Computed values

crystal; symmetry; system; functional; E_vac − E_CBM [eV]
α-SnF2; C2/c; (110) surface, ending in Sn over F and SnF3, from the bulk band edges; r2SCAN; 2.24
Ca4(CN2)N2; Pnma; (102) surface, ending in N (out of CaN2) over C (out of CaC), Ca (out of CaC), CaN, CaCN2, CaN (out of CaN2) and N, from the bulk band edges; HSE06; 1.26
Mg2TeSe; I-42d; (001) surface, ending in half a plane of Mg over TeSe, from the bulk band edges; HSE06; 3.62
Cu3In3SiSe8; P-4; (100) surface, ending in half a plane of CuIn2 over 2 Se, from the bulk band edges; HSE06; 4.41
(11-20) paraelectric hexagonal MnYO3 surface; -; MnYO3 termination above MnYO3, from the bulk band edges; r2SCAN+U; 3.57
(010) VMnSbO6 surface; Pbcn; 2 O termination above Mn, from the bulk band edges; r2SCAN+U; 4.46
(01-11) Sn2HfBa3O9 surface; P-3m1; Ba3O3 termination above HfSn2O6, from the bulk band edges; HSE06; 0.42
Ca2Rh3O8; C2/m; (100) surface, ending in Ca over 4 O, from the bulk band edges; r2SCAN; 3.92
(10-11) Mg2SrN2 surface; P-3m1; Mg termination above N, from the bulk band edges; r2SCAN; 0.54
(10-14) CrInF6 surface; R-3; F termination above F and InCrF2, from the bulk band edges; HSE06; 5.07
(100) Na2Te2O5 surface; C2/c; O termination above NaO, from the bulk band edges; HSE06; 2.08
(210) cubic ZrBaO3 surface; -; BaO termination above ZrO2, from the bulk band edges; r2SCAN; 0.80
defect chalcopyrite ZnGa2S4; I-4; (110) surface, ending in half a plane of GaS2 over ZnGaS2, from the bulk band edges; r2SCAN; 4.10
(10-11) TaCu3Te3Se surface; R3m; half a layer of Cu termination above Te, from the bulk band edges; HSE06; 3.04
(010) CuCo3P4O16 surface; Pm; O termination above O and CuCoP2O4, from the bulk band edges; r2SCAN; 7.92
MgMnGa4Se8; P-4; (110) surface, ending in half a plane of Ga2Se4 over MgMnGa2Se4, from the bulk band edges; HSE06; 4.24
(10-10) Sc7CoI12 surface; R-3; I termination above I, I (out of ScI), Sc (out of ScI), I, Sc, I, I, Sc and CoSc, from the bulk band edges; r2SCAN+rVV10; 4.18
Mg3Nb2O8; Cmce; (110) surface, ending in O over half a plane of O and MgNbO, from the bulk band edges; HSE06; 3.09
(112) InNi2Zr2Sb surface; I-42d; 2 Zr termination above 2 Ni, from the bulk band edges; r2SCAN; 2.90
(011) SnBa2S3F2 surface; Pnma; Ba termination above S, from the bulk band edges; r2SCAN; 2.41
Ag2HgSiTe4; I-42m; (112) surface, ending in Te over Ag2HgSi, from the bulk band edges; r2SCAN+rVV10; 5.48
(010) LuPS4 surface; P2_1/c; half a layer of S termination above half a layer of S, Lu, PS, 2 S, PS, Lu, 2 S, 2 S and Lu, from the bulk band edges; HSE06; 4.11
GeSe2; Fdd2; (010) surface, ending in half a plane of Se over Se and Ge, from the bulk band edges; r2SCAN+rVV10; 4.21
(10-1) LaCa2SbO6 surface; P2_1/c; O termination above O, O and Ca2LaSb, from the bulk band edges; r2SCAN; 1.56